First-principles data

Formula & Symmetry & Case & Method & Remark & Result & lab value \\
\hline
MgP2O6 & C2/c, monoclinic & - & HSE06 & - & calculated direct band gap 7.94 eV & - \\
Hf3Te4 & C2/m, monoclinic & - & r2SCAN & - & total magnetic moment per atom 0.00 μB/atom & - \\
InCdIr(111) surface & Pmmm, orthorhombic & - & r2SCAN & - & work function φ 4.45 eV & - \\
Bi5InLa8 & I-4, tetragonal & - & r2SCAN & - & formation enthalpy -1.03 eV atom⁻¹ & - \\
FeHoC2 & Amm2, orthorhombic & - & r2SCAN & - & formation enthalpy -0.30 eV atom⁻¹ & - \\
W3La2O12 & Pbcn, orthorhombic & - & HSE06 & - & calculated direct band gap 6.31 eV; calculated electronic band gap Eg with SOC included 6.25 eV; ρ 4.15 g/cm3; energy above the lowest-energy combination of other phases -29 meV atom⁻¹ & W3La2O12 (C2/c): density = 6570 kg/m³ \\
InCu2BS4 & I-4, tetragonal & - & r2SCAN & - & ρ 4.53 g/cm3; energy above the lowest-energy combination of other phases 27 meV atom⁻¹; cohesive energy 4.03 eV atom⁻¹ & - \\
Nb18Ta9B36S & Imm2, orthorhombic & no spin & r2SCAN & - & mean atomic volume 10.6 Å3/atom & - \\
La2PbSe4 & I-42d, tetragonal & start: r²SCAN & GW (G0W0 from r2SCAN) & - & calculated energy gap 2.51 eV & La2PbSe4 (I-43d): band gap = 1.26 eV (p-type) \\
Ag2C3S3 & P-1 & - & r2SCAN & - & elastic shear modulus 12 GPa; Young's modulus of elasticity 32 GPa & - \\
Mn2RaAs2(103) surface & I4/mmm, tetragonal & no spin & r2SCAN & - & surface energy γ 0.63 J m-2 & - \\
RhAgTe4 & P2_1/c, monoclinic & - & r2SCAN+rVV10 & - & formation enthalpy -0.27 eV atom⁻¹ & - \\
Pt2Cr(001) surface & I4/mmm, tetragonal & - & r2SCAN & on (001), next to Pt & ΔE‡_diss(H2S*, r²SCAN) 0.24 eV; dissociative chemisorption energy of H2S with fragments on neighbouring sites at the r²SCAN level -1.12 eV & - \\
BeCu7(331) surface & Fm-3m, cubic & - & r2SCAN & - & surface energy γ 1.82 J m-2 & - \\
2H-MoS2 & P63/mmc & - & r2SCAN's bands and phonons, by Fröhlich's formula & - & dimensionless Fröhlich carrier–phonon coupling (greater of αe and αh, r²SCAN phonons) 0.0 & - \\
In5As3Se3 & Cm, monoclinic & - & derived from a search for surface states (r2SCAN) & may differ on a face or cut of like energy & surface band gap as a percentage of the bulk gap at the semi-local level 100 % & - \\